DFT results

compound, system, method, remark, E_seg relative to a substitutional site in bulk MoSi₂ (negative if bound) [eV]
C11b MoSi₂ with Ru substituted on Si sites at the (112)[11̄0] symmetric tilt grain boundary, "substitutional at the most open Si site, one solute per 0.82 nm²", DFT (r2SCAN), not checked against measurements, -1.06